Simulation summary

Cu (Fm-3m, no. 225), (100) cleavage through a layer of substitutional Mg on Cu sites, Mg coverage 3.92 atoms nm⁻² or 1 per 4 primitive 1×1 cells, no net cell charge, cleavage through a 1.79 Å interlayer gap / PBEsol on rescaled r2SCAN geometries (remark: not checked against measurements) / change in rigid work of separation per Mg atom relative to the pure crystal -0.46 eV / maximum traction under rigid separation (estimated at the r2SCAN peak-traction opening) 22.2 GPa / peak traction change Δσ$_{max}$/σ$_{max}$,0 relative to the pure crystal (estimated at the r²SCAN peak opening) -11.2 %